Relaxed structures from a DFT study of an ordered monolayer of the phosphonic acid C4H11O3P (R-PO(OH)2 → RPO3H* + H*, R = butyl, H* on a surface anion) on bare rutile TiO2(110)

They can include metastable forms, forms that only their symmetry keeps from distorting, and reference structures, such as a clean host or a free molecule. Many lattices were held, and may come from another functional. Learned potentials proposed many of the starting structures, and made any amorphous part.

A slab (8 C, 26 H, 32 O, 2 P and 12 Ti atoms), relaxed in rev-vdW-DF2 with the first 18 atoms held:
80
Lattice="4.7614 3.4867 0 -3.8299 5.23 0 0 0 36" pbc="T T F"
H -3.136 5.734 1
H -0.756 7.477 1
H -0.01 4.998 1.433
H 2.371 6.741 1.433
O -1.346 6.812 1.391
O 1.035 8.555 1.391
O -1.915 2.615 2.001
O 0.466 4.358 2.001
Ti 0 0 3.27
Ti 2.381 1.743 3.27
O 0.441 1.895 3.27
Ti -0.725 3.487 3.27
O 2.821 3.639 3.27
O -1.89 5.078 3.27
Ti 1.656 5.23 3.27
O 0.491 6.821 3.27
O -1.915 2.615 4.538
O 0.466 4.358 4.538
O -3.805 5.209 5.309
O -1.418 6.961 5.312
O 0.04 2.446 6.524
O 2.428 4.195 6.541
Ti -2.621 6.084 6.544
Ti -1.9 2.602 6.631
Ti 0.487 4.334 6.552
O -1.447 4.502 6.56
O 0.917 6.232 6.576
Ti -0.238 7.829 6.56
O 2.382 1.751 7.883
O -3.797 5.225 7.861
O -1.879 2.604 8.543
O 0.499 4.273 8.527
Ti -0.682 3.447 9.845
O 2.871 3.627 9.845
Ti -3.731 5.189 9.809
O 0.518 6.773 9.77
Ti -1.396 6.994 9.821
O 0.489 1.858 9.935
O -1.827 5.067 9.864
Ti 1.602 5.148 9.869
O 0.464 4.346 11.076
O 2.856 6.057 11.126
O 0.98 8.496 11.77
H 3.035 5.524 11.95
O -1.196 7.131 11.98
H -0.431 4.322 12.5
P 3.65 2.851 12.681
H 1.28 1.933 13
O 2.932 4.199 13.081
O -0.867 4.064 13.377
O 0.611 1.965 13.761
H 1.058 6.439 13.849
H 2.212 4.205 13.873
C 0.543 7.361 14.166
P 0.093 3.318 14.382
H 1.329 8.093 14.43
O 1.23 4.208 14.851
H -1.061 6.255 15.118
H 3.017 5.657 15.343
C -0.379 7.088 15.365
H 2.815 2.735 15.564
C -0.963 2.839 15.736
H -1.467 3.763 16.07
H 1.068 5.899 16.438
H 0.353 1.307 16.527
C 0.408 6.755 16.636
C -0.208 2.184 16.897
H 1.06 7.614 16.888
H 0.543 2.891 17.292
H 2.877 4.514 17.618
H -1.144 5.57 17.61
C -0.491 6.433 17.829
C -1.151 1.75 18.022
H 2.684 2.051 18.089
H -1.738 2.624 18.361
H 0.102 6.181 18.723
H 0.175 0.254 18.9
C -0.408 1.137 19.208
H 0.296 1.861 19.651
H 3.657 4.305 20

A slab (8 C, 26 H, 32 O, 2 P and 12 Ti atoms), relaxed in rev-vdW-DF2 with the first 18 atoms held:
80
Lattice="4.7614 3.4867 0 -3.8299 5.23 0 0 0 36" pbc="T T F"
H -3.136 5.734 1
H -0.756 7.477 1
H -0.01 4.998 1.433
H 2.371 6.741 1.433
O -1.346 6.812 1.391
O 1.035 8.555 1.391
O -1.915 2.615 2.001
O 0.466 4.358 2.001
Ti 0 0 3.27
Ti 2.381 1.743 3.27
O 0.441 1.895 3.27
Ti -0.725 3.487 3.27
O 2.821 3.639 3.27
O -1.89 5.078 3.27
Ti 1.656 5.23 3.27
O 0.491 6.821 3.27
O -1.915 2.615 4.538
O 0.466 4.358 4.538
O -3.8 5.211 5.298
O -1.421 6.955 5.3
O 0.039 2.454 6.536
Ti -1.901 2.595 6.546
O 2.425 4.199 6.524
Ti -2.624 6.08 6.543
Ti 0.491 4.34 6.563
O -1.446 4.488 6.577
O 0.932 6.231 6.564
Ti -0.248 7.82 6.596
O -3.811 5.225 7.851
O -1.437 6.974 7.858
O 0.533 4.316 8.547
O 2.871 6.04 8.548
Ti -0.674 3.415 9.671
O 0.53 6.765 9.744
O 2.851 3.618 9.833
O -1.836 5.053 9.818
Ti -3.75 5.182 9.845
O 0.488 1.862 9.895
Ti 1.702 5.173 9.945
Ti -1.375 6.933 9.88
O -1.876 2.626 11.094
O 0.449 4.344 11.11
O 0.904 8.479 11.763
O -1.196 7.029 11.883
H 0.046 4.217 12.041
H -1.605 2.844 12.069
P 3.571 2.786 12.695
H 1.179 1.562 13.04
O -0.852 3.564 13.194
O 2.782 3.996 13.179
H 0.981 6.226 13.694
O 0.667 1.582 13.897
H 1.875 3.979 14.103
C 0.523 7.152 14.08
P -0.039 2.938 14.326
H 1.352 7.832 14.351
O 1.04 3.929 14.849
H -1.045 6.027 15.069
C -0.372 6.871 15.299
H 2.963 5.274 15.393
H 2.808 2.508 15.499
C -1.033 2.497 15.739
H -1.558 3.423 16.034
H 1.083 5.707 16.392
H 0.338 1.045 16.583
C 0.416 6.559 16.574
H 1.056 7.427 16.826
C -0.243 1.923 16.919
H 0.492 2.67 17.268
H -1.119 5.351 17.544
H 2.864 4.266 17.71
C -0.49 6.232 17.762
H -1.167 7.068 18.003
C 3.603 5.003 18.076
H -1.743 2.397 18.404
H 0.099 6.005 18.666
H -3.646 5.273 18.964
C -0.387 0.938 19.261
H 0.332 1.671 19.662
H 3.698 4.133 20.08

A slab (8 C, 26 H, 32 O, 2 P and 12 Ti atoms), relaxed in rev-vdW-DF2 with the first 18 atoms held:
80
Lattice="4.7614 3.4867 0 -3.8299 5.23 0 0 0 36" pbc="T T F"
H -3.136 5.734 1
H -0.756 7.477 1
H -0.01 4.998 1.433
H 2.371 6.741 1.433
O -1.346 6.812 1.391
O 1.035 8.555 1.391
O -1.915 2.615 2.001
O 0.466 4.358 2.001
Ti 0 0 3.27
Ti 2.381 1.743 3.27
O 0.441 1.895 3.27
Ti -0.725 3.487 3.27
O 2.821 3.639 3.27
O -1.89 5.078 3.27
Ti 1.656 5.23 3.27
O 0.491 6.821 3.27
O -1.915 2.615 4.538
O 0.466 4.358 4.538
O -3.807 5.212 5.307
O -1.417 6.965 5.31
O 0.037 2.447 6.527
O 2.425 4.196 6.55
Ti 0.488 4.335 6.549
Ti -2.602 6.099 6.546
Ti -1.896 2.608 6.638
O -1.448 4.501 6.554
O 0.915 6.231 6.578
Ti -0.214 7.848 6.558
O 2.377 1.747 7.874
O -3.793 5.222 7.861
O 0.478 4.273 8.534
O -1.881 2.616 8.55
O 2.871 3.64 9.811
Ti -3.739 5.196 9.829
Ti 1.612 5.172 9.789
O 0.513 6.778 9.763
Ti -1.404 7.004 9.8
O 0.481 1.862 9.932
Ti -0.684 3.464 9.925
O -1.833 5.069 9.882
O 0.493 4.355 11.075
O 2.847 6.044 11.151
O 0.938 8.493 11.784
O 2.597 1.944 11.911
H 2.942 5.394 11.913
H 0.1 4.396 12.524
H 1.426 1.946 12.727
P 3.568 2.92 12.685
O 2.763 4.174 13.094
O 0.66 1.905 13.461
O -0.21 4.351 13.52
H 0.997 6.507 13.857
H 3.067 5.123 14.032
C 0.282 7.282 14.173
P -0.021 3.014 14.286
H -0.616 6.744 14.528
O -1.407 2.442 14.711
H -2.887 5.006 15.005
C 0.864 8.152 15.292
H 4.082 3.827 15.425
H 1.734 3.979 15.56
C 0.895 3.308 15.807
H 1.327 2.327 16.078
H 1.624 6.583 16.576
C 0.919 7.43 16.639
H -0.388 4.817 16.691
H -0.077 7 16.856
C 0.076 3.858 16.978
H -0.752 3.165 17.208
H -2.475 5.36 17.587
C -3.452 4.886 17.779
H 4.395 3.95 17.89
H 1.788 4.726 17.976
C 0.943 4.057 18.224
H 1.393 3.086 18.507
H 1.381 7.846 18.744
H -0.266 5.615 19.156
C 0.16 4.629 19.405
H -0.677 3.967 19.683
H 0.799 4.753 20.292

A slab (8 C, 28 H, 45 O, 2 P and 18 Ti atoms), relaxed in rev-vdW-DF2 with the first 27 atoms held:
101
Lattice="-8.5913 1.7433 0 1.4492 -6.9734 0 0 0 36" pbc="T T F"
H -6.449 -4.726 1
H -4.068 -2.983 1
H -1.687 -1.239 1
H -3.322 -5.462 1.433
H -0.941 -3.719 1.433
O -4.658 -3.648 1.391
O -2.277 -1.905 1.391
H -7.152 -0.232 1.433
O -8.488 1.582 1.391
O -0.466 -4.358 2.001
O -6.676 -0.872 2.001
O -4.296 0.872 2.001
O -5.202 -5.382 3.27
Ti -1.656 -5.23 3.27
O -2.821 -3.639 3.27
Ti -4.761 -3.487 3.27
Ti 0.725 -3.487 3.27
O -6.701 -3.335 3.27
O -0.441 -1.895 3.27
Ti -2.381 -1.743 3.27
O -4.321 -1.591 3.27
Ti -5.486 0 3.27
Ti 0 0 3.27
O -1.94 0.152 3.27
O -0.466 -4.358 4.538
O -6.676 -0.872 4.538
O -4.296 0.872 4.538
O -4.729 -3.511 5.317
O -2.352 -1.77 5.31
O -8.559 1.722 5.314
O -0.892 -6.279 6.523
O -7.09 -2.784 6.516
Ti -3.538 -2.641 6.542
O -4.71 -1.04 6.529
Ti -1.152 -0.881 6.526
Ti -5.918 -4.363 6.569
Ti -0.431 -4.378 6.618
O -2.384 -4.223 6.579
O -0.003 -2.478 6.582
Ti -6.646 -0.887 6.62
Ti -4.271 0.846 6.571
O -6.219 1.006 6.573
O -7.14 -5.219 7.879
O -4.761 -3.489 7.887
O -2.365 -1.749 7.861
O -0.382 -4.442 8.528
O -6.608 -0.939 8.543
O -4.27 0.827 8.529
Ti -1.62 -5.316 9.769
O -2.78 -3.689 9.783
Ti -4.716 -3.529 9.838
O -0.373 -1.939 9.759
Ti -2.333 -1.834 9.757
Ti -8.554 1.688 9.801
O -5.189 -5.43 9.859
Ti -7.735 -1.737 9.879
O -4.255 -1.641 9.928
O -1.923 0.097 9.881
O -6.679 -3.389 9.954
Ti -5.41 -0.002 9.985
O -0.498 -4.305 11.133
O -6.631 -0.897 11.119
O -4.219 0.854 11.085
H -1.013 -3.633 11.646
O -4.608 -3.636 11.822
O -2.041 -1.967 11.854
O -0.208 -0.192 11.915
H -3.225 0.496 12.254
H -5.819 -1.201 12.435
P -1.444 -0.795 12.655
H -6.791 -4.38 12.834
O -2.532 0.293 12.978
P -5.06 -3.092 13.165
O -5.215 -1.53 13.2
O -6.439 -3.724 13.556
H -3.703 -5.587 13.832
H -0.341 -3.336 14.003
H -2.89 -3.168 14.026
H -7.59 -0.442 13.973
C -0.936 -1.257 14.318
C -3.861 -3.499 14.428
C 0.049 -2.417 14.481
C -3.814 -4.997 14.76
H -0.515 -0.332 14.753
H -1.868 -1.455 14.872
H -4.773 -5.302 15.219
H -1.705 -5.09 15.192
H -4.082 -2.899 15.329
H -4.08 -0.466 15.289
C -2.655 -5.315 15.708
H 0.813 -4.788 15.817
H -6.383 -1.953 15.815
C 0.293 -2.677 15.973
C -4.104 0.201 16.164
C -7.378 -2.117 16.255
H -7.881 -0.016 16.429
H -0.683 -2.842 16.466
H -2.707 -4.645 16.588
H -5.011 -0.034 16.744
H -3.231 -0.021 16.799
H -7.252 -2.272 17.338

A slab (8 C, 28 H, 45 O, 2 P and 18 Ti atoms), relaxed in rev-vdW-DF2 with the first 27 atoms held:
101
Lattice="7.142 5.2301 0 -3.8299 5.23 0 0 0 36" pbc="T T F"
H -3.136 5.734 1
H -0.756 7.477 1
H 1.625 9.221 1
H -0.01 4.998 1.433
H 2.371 6.741 1.433
O -1.346 6.812 1.391
H 4.751 8.485 1.433
O 1.035 8.555 1.391
O 3.415 10.299 1.391
O -1.915 2.615 2.001
O 0.466 4.358 2.001
O 2.846 6.102 2.001
Ti 0 0 3.27
Ti 2.381 1.743 3.27
O 0.441 1.895 3.27
Ti -0.725 3.487 3.27
Ti 4.761 3.487 3.27
O 2.821 3.639 3.27
O -1.89 5.078 3.27
Ti 1.656 5.23 3.27
O 5.202 5.382 3.27
O 0.491 6.821 3.27
Ti 4.037 6.973 3.27
O 2.871 8.565 3.27
O -1.915 2.615 4.538
O 0.466 4.358 4.538
O 2.846 6.102 4.538
O -3.801 5.206 5.309
O -1.41 6.952 5.317
O 0.956 8.687 5.32
O 0.05 2.444 6.522
O 2.434 4.193 6.518
O 4.805 5.924 6.524
Ti -2.605 6.089 6.523
Ti 2.143 9.564 6.541
Ti -1.889 2.59 6.626
Ti 0.494 4.337 6.588
O -1.446 4.498 6.581
Ti 2.868 6.079 6.589
O 0.927 6.237 6.581
Ti -0.226 7.835 6.58
O 3.305 7.977 6.57
O 2.373 1.766 7.883
O -3.816 5.219 7.855
O 0.943 8.714 7.896
O 0.56 4.302 8.527
O 2.898 6.04 8.546
O 5.28 7.765 8.528
O -1.823 5.041 9.734
Ti -0.598 3.514 9.799
Ti -1.431 6.941 9.808
Ti 4.048 6.859 9.793
O 2.926 8.508 9.802
Ti 3.362 10.381 9.751
O 0.425 1.823 9.899
O 5.275 5.347 9.943
O 0.501 6.771 9.868
Ti 0.99 8.632 9.854
O 2.877 3.584 9.952
Ti 1.699 5.181 10.04
O 0.472 4.313 11.076
O 2.916 6.096 11.112
O -1.922 2.67 11.186
H -2.454 3.398 11.608
O -3.434 4.956 11.846
O 1.086 8.594 11.847
O -1.646 6.791 11.904
H -0.848 2.179 12.259
H 3.717 5.834 12.391
P 0.971 0.913 12.644
H 2.709 2.67 12.842
O -0.144 1.963 12.968
P 4.447 3.949 13.168
O 4.312 5.51 13.176
O 3.045 3.343 13.546
H -0.477 4.612 13.841
H -1.891 3.571 14.038
H 1.769 6.647 14.048
H 2.776 9.015 14.047
C -2.32 5.685 14.296
C -1.398 4.476 14.436
C 1.784 8.784 14.469
H -1.835 6.59 14.704
H -3.241 5.541 14.887
C 1.721 7.319 14.924
H 5.434 4.242 15.314
H 3.823 7.088 15.345
H 0.75 7.132 15.415
H 0.771 3.116 15.607
H 2.687 4.822 15.66
H -0.684 2.115 15.801
C -1.056 4.253 15.913
C 2.866 6.983 15.885
C -0.18 3.029 16.155
H -0.555 5.158 16.304
H -1.999 4.157 16.485
C 2.751 5.573 16.463
H 2.882 7.724 16.707
H 3.619 5.327 17.097
H 1.847 5.471 17.086
H 0.05 2.904 17.225

A slab (8 C, 28 H, 45 O, 2 P and 18 Ti atoms), relaxed in rev-vdW-DF2 with the first 27 atoms held:
101
Lattice="7.142 5.2301 0 -3.8299 5.23 0 0 0 36" pbc="T T F"
H -3.136 5.734 1
H -0.756 7.477 1
H 1.625 9.221 1
H -0.01 4.998 1.433
H 2.371 6.741 1.433
O -1.346 6.812 1.391
H 4.751 8.485 1.433
O 1.035 8.555 1.391
O 3.415 10.299 1.391
O -1.915 2.615 2.001
O 0.466 4.358 2.001
O 2.846 6.102 2.001
Ti 0 0 3.27
Ti 2.381 1.743 3.27
O 0.441 1.895 3.27
Ti -0.725 3.487 3.27
Ti 4.761 3.487 3.27
O 2.821 3.639 3.27
O -1.89 5.078 3.27
Ti 1.656 5.23 3.27
O 5.202 5.382 3.27
O 0.491 6.821 3.27
Ti 4.037 6.973 3.27
O 2.871 8.565 3.27
O -1.915 2.615 4.538
O 0.466 4.358 4.538
O 2.846 6.102 4.538
O -3.796 5.21 5.307
O -1.411 6.955 5.322
O 0.958 8.685 5.315
O 0.054 2.444 6.525
O 2.423 4.185 6.515
O 4.809 5.929 6.521
Ti 2.15 9.569 6.502
Ti -1.89 2.591 6.625
Ti 0.491 4.336 6.586
O -1.448 4.496 6.567
Ti -2.593 6.095 6.559
Ti 2.87 6.072 6.582
O 0.929 6.239 6.583
Ti -0.24 7.82 6.59
O 3.3 7.975 6.583
O 4.748 3.517 7.883
O -3.806 5.221 7.851
O -1.434 6.971 7.902
O -1.845 2.555 8.527
O 0.527 4.298 8.536
O 2.888 6.001 8.527
Ti -3.747 5.151 9.742
O 2.894 8.496 9.73
Ti -0.593 3.439 9.79
O -1.836 5.014 9.79
Ti 3.994 6.875 9.803
Ti 0.957 8.718 9.794
O 0.465 1.822 9.945
O 5.297 5.393 9.887
O 0.548 6.814 9.881
Ti -1.371 6.889 9.897
O 2.859 3.567 9.976
Ti 1.71 5.199 10.015
O 0.462 4.325 11.087
O 2.907 6.087 11.071
O 5.203 7.872 11.188
H -2.467 3.372 11.615
O 3.492 9.98 11.843
O 5.005 3.677 11.878
O -1.423 6.725 11.882
H 0.652 3.623 12.341
H 5.408 6.716 12.285
P 6.019 4.581 12.645
H 3.948 3.273 12.874
O 5.429 5.993 13.009
P 2.089 2.159 13.217
O 0.793 3.026 13.189
H 2.217 7.014 13.585
O 3.322 3.025 13.656
H -1.499 4.325 13.91
H 3.836 7.468 14.114
C 2.766 7.599 14.345
C 2.379 9.078 14.273
H -0.131 5.235 14.548
H 0.723 0.87 14.628
C -2.027 6.306 14.613
H 5.217 3.996 14.736
C -1.202 5.025 14.711
H 3.081 9.697 14.85
H 2.518 4.945 15.156
H -1.039 2.328 15.441
H 2.005 1.724 15.486
C 2.466 7.045 15.742
H 4.035 5.544 15.851
C 2.938 5.606 15.93
H 1.375 7.115 15.918
H 0.382 3.139 16.134
C -1.401 4.376 16.086
C -0.709 3.024 16.229
H -2.484 4.258 16.28
H 2.939 7.695 16.503
H -1.033 5.071 16.864
H 2.649 5.213 16.917
H -0.92 2.566 17.208

A slab (4 C, 15 H, 29 O, 1 P and 12 Ti atoms), relaxed in rev-vdW-DF2 with the first 18 atoms held:
61
Lattice="4.7614 3.4867 0 -3.8299 5.23 0 0 0 36" pbc="T T F"
H -3.136 5.734 1
H -0.756 7.477 1
H -0.01 4.998 1.433
H 2.371 6.741 1.433
O -1.346 6.812 1.391
O 1.035 8.555 1.391
O -1.915 2.615 2.001
O 0.466 4.358 2.001
Ti 0 0 3.27
Ti 2.381 1.743 3.27
O 0.441 1.895 3.27
Ti -0.725 3.487 3.27
O 2.821 3.639 3.27
O -1.89 5.078 3.27
Ti 1.656 5.23 3.27
O 0.491 6.821 3.27
O -1.915 2.615 4.538
O 0.466 4.358 4.538
O -3.796 5.212 5.319
O -1.424 6.943 5.316
O 0.047 2.447 6.542
O 2.429 4.191 6.514
Ti 0.497 4.338 6.524
O -1.441 4.501 6.595
Ti -2.618 6.083 6.554
O 0.919 6.23 6.572
Ti -0.252 7.818 6.562
Ti -1.896 2.596 6.669
O 2.383 1.78 7.892
O 0.946 8.687 7.875
O 0.576 4.297 8.53
O 2.878 6.028 8.548
O -1.808 5.043 9.718
Ti -0.609 3.475 9.766
Ti -3.749 5.155 9.783
O 0.424 1.818 9.891
O 0.52 6.76 9.879
Ti -1.382 6.927 9.871
O 2.91 3.613 9.988
Ti 1.665 5.104 9.952
O 0.47 4.302 11.045
O -1.911 2.683 11.219
H -2.424 3.427 11.647
O -3.378 4.971 11.842
O -1.602 6.804 11.845
H -0.779 2.153 12.295
P 1.063 0.929 12.633
O -0.075 1.952 12.994
H -0.809 4.195 13.401
H 0.383 6.394 13.402
H 1.756 4.28 13.487
C -0.877 4.865 14.271
C -2.2 5.643 14.255
C 0.369 5.752 14.3
C 1.649 4.919 14.379
H 2.546 5.55 14.453
H -3.033 5.043 14.663
H 1.694 1.33 14.868
H -0.87 4.206 15.158
H 0.305 6.431 15.173
H 1.632 4.259 15.265

A slab (4 C, 15 H, 29 O, 1 P and 12 Ti atoms), relaxed in rev-vdW-DF2 with the first 18 atoms held:
61
Lattice="4.7614 3.4867 0 -3.8299 5.23 0 0 0 36" pbc="T T F"
H -3.136 5.734 1
H -0.756 7.477 1
H -0.01 4.998 1.433
H 2.371 6.741 1.433
O -1.346 6.812 1.391
O 1.035 8.555 1.391
O -1.915 2.615 2.001
O 0.466 4.358 2.001
Ti 0 0 3.27
Ti 2.381 1.743 3.27
O 0.441 1.895 3.27
Ti -0.725 3.487 3.27
O 2.821 3.639 3.27
O -1.89 5.078 3.27
Ti 1.656 5.23 3.27
O 0.491 6.821 3.27
O -1.915 2.615 4.538
O 0.466 4.358 4.538
O -3.8 5.216 5.318
O -1.428 6.947 5.316
O 0.042 2.448 6.548
O 2.429 4.195 6.52
Ti 0.495 4.339 6.528
O -1.442 4.505 6.589
Ti -2.618 6.086 6.555
O 0.915 6.232 6.565
Ti -0.251 7.823 6.558
Ti -1.9 2.602 6.669
O 2.381 1.781 7.891
O 0.951 8.677 7.874
O 0.565 4.311 8.53
O 2.861 6.048 8.55
O -1.809 5.056 9.739
Ti -0.611 3.478 9.769
Ti -3.75 5.157 9.782
O 0.407 1.822 9.864
O 0.51 6.764 9.896
Ti -1.394 6.944 9.865
O 2.91 3.627 9.968
Ti 1.664 5.114 9.954
O 0.479 4.291 11.043
O -1.907 2.682 11.235
H -2.425 3.424 11.655
O 2.168 1.651 11.831
O -3.39 4.996 11.85
H -0.775 2.151 12.402
P 1.066 0.937 12.648
O -0.084 1.921 13.103
H -0.333 4.68 13.142
H -0.002 6.276 13.794
C -0.511 5.321 14.021
H 1.829 3.867 14.131
C -2.014 5.596 14.184
H -2.563 4.69 14.496
H 2.15 5.432 14.903
C 1.634 4.466 15.036
H -2.2 6.368 14.95
C 0.131 4.665 15.243
H -0.353 3.689 15.426
H 2.101 3.957 15.895
H -0.051 5.282 16.143

A slab (4 C, 15 H, 29 O, 1 P and 12 Ti atoms), relaxed in rev-vdW-DF2 with the first 18 atoms held:
61
Lattice="-6.2106 3.4867 0 -4.7614 -3.4867 0 0 0 36" pbc="T T F"
H -10.278 0.504 1
H -7.898 2.247 1
H -7.152 -0.232 1.433
H -4.771 1.511 1.433
O -8.488 1.582 1.391
O -6.107 3.325 1.391
O -6.676 -0.872 2.001
O -4.296 0.872 2.001
Ti -2.381 -1.743 3.27
O -4.321 -1.591 3.27
O -9.032 -0.152 3.27
Ti -5.486 0 3.27
Ti 0 0 3.27
O -1.94 0.152 3.27
O -6.651 1.591 3.27
Ti -3.105 1.743 3.27
O -6.676 -0.872 4.538
O -4.296 0.872 4.538
O -8.568 1.727 5.31
O -6.185 3.472 5.309
O -4.724 -1.038 6.536
Ti -6.65 -0.88 6.537
O -2.335 0.712 6.539
Ti -7.385 2.607 6.543
O -8.595 -0.733 6.561
Ti -9.756 0.847 6.571
Ti -4.279 0.851 6.626
O -6.218 1.006 6.558
O -8.577 1.747 7.869
O -6.192 3.475 7.872
O -6.647 -0.89 8.533
O -4.27 0.833 8.541
Ti -7.847 -1.744 9.74
Ti -2.382 -1.704 9.822
O -4.316 -1.598 9.829
O -8.998 -0.172 9.788
Ti -6.172 3.438 9.833
O -1.91 0.141 9.884
O -6.639 1.581 9.876
Ti -5.548 -0.088 9.954
O -6.717 -0.88 11.091
O -4.279 0.858 11.136
O -8.706 1.654 11.836
O -10.714 0.034 11.851
H -4.489 1.359 11.955
H -7.72 -0.662 12.347
P -9.502 0.599 12.617
O -8.505 -0.595 13
H -5.294 -0.946 13.169
H -3.842 -0.121 13.758
C -4.592 -0.889 14.019
C -3.875 -2.236 14.187
H -6.55 1.055 14.253
H -4.556 -3 14.603
H -3.011 -2.151 14.869
C -5.915 0.954 15.15
H -5.093 1.682 15.06
C -5.36 -0.466 15.273
H -6.184 -1.182 15.449
H -6.52 1.229 16.028
H -4.696 -0.529 16.156
